Calculated properties

1. VRhCo4 [F-43m]: r2SCAN (remark: doubtful) net magnetic moment μ 0.97 Bohr magnetons per atom
2. AgAuBr2Cl2 [P-1]: rVV10 calculated Eg^dir 0.240 eV
3. Sn3SeS5 [R3], -2.25% uniaxial strain along [11-20], other dimensions held: HSE06+D3(BJ) calculated E_gap 1.87 eV
4. TiRuAl2 [F-43m], P = 4 GPa: r2SCAN (remark: without LO-TO splitting) ω_max(Γ) 399 cm-1
5. MoWSe2Te2 [P3m1]: rVV10 formation energy per atom -0.28 eV/atom
6. Pd7Cd [Fm-3m], +2.4% [110] uniaxial strain: r2SCAN calculated density 11.53 g/cm3, average nearest-neighbour interatomic distance 2.781 Å, shortest Pd–X distance (X in the first shell) 2.781 Å, longest Pd–X distance (X = first-shell neighbor) 2.857 Å, mean lateral strain ε_lat -0.903 %
7. K3La2YTe6 [C2/m]: HSEsol (remark: doubtful: it includes the strain energy of another functional's geometry) KLaTe2–KYTe2 mixing energy (R-3m endmembers as reference) 4.349 meV per atom
8. TiNbAlC [P-3m1]: r2SCAN D(E) averaged from about 0.2 eV below to about 0.2 eV above EF 0.285 states/eV per atom, energy per atom referenced to the P-6m2 structure 24.80 meV per atom